crystal, system, method, remark, energy above the polar Pca2_1 film [meV per formula unit]
charge-compensated Er-doped tetragonal Hf₀.₅Zr₀.₅O₂ (P42/nmc) with Er on 6.25% of cation sites and vacancies on 1.56% of O sites, "in-plane cell vectors of the polar phase's (001) plane scaled by 0% biaxial strain, own orientation of lowest energy, one special quasi-random Hf₁₅Zr₁₅Er₂O₆₃ cell", DFT (LDA), "the same calculation in r2SCAN+rVV10 missed its lab check; the tetragonal cell is distorted, and is tetragonal only on average", 20.4
polar o-phase (Pca21) HfO₂ containing uncompensated O vacancies at a site concentration of 3.12%, "epitaxially constrained to the polar phase's -2% biaxially strained (001) plane, in its own most stable orientation, Hf₃₂O₆₂ cell", DFT-r2SCAN, not checked against measurements, -19.8